DFT results

Calculations on a (110)-oriented surface of Cu3TaTe2Se2 [Cmm2] with r2SCAN yield an ionization potential of 4.58 eV.
Calculations on the (110) surface of BaCaCrF7 [P21/c] with r2SCAN+U yield an ionization potential of 5.89 eV.
Calculations on a (10-2)-oriented surface of K3TbF6 (potassium terbium fluoride) [P21/c] with r2SCAN (remark: 4f levels left out) yield an ionization potential of 7.06 eV.
With r2SCAN+rVV10, we obtain for a (0001)-oriented surface of Y2GeI2 [R-3m] an ionization potential of 4.74 eV.
With r2SCAN, we obtain for a (01-1)-oriented surface of Ca5Ge3O11 [P-1] an ionization potential of 5.90 eV.
Calculations on a (0001)-oriented surface of CsScW2O8 (cesium scandium tungsten oxide) [P-3m1] with r2SCAN yield an ionization potential of 6.60 eV.
With r2SCAN, we obtain for a (20-1)-oriented surface of Ba2Bi2O2Te3 [C2/m] an ionization potential of 5.13 eV.
Calculations on the (100) surface of SrCaSn [Pnma] with r2SCAN yield an ionization potential of 2.38 eV.